Simulation summary

PBEsol predicts that KRbCa2As2 (space group P4mm) has an electron band mass of 0.23 m₀.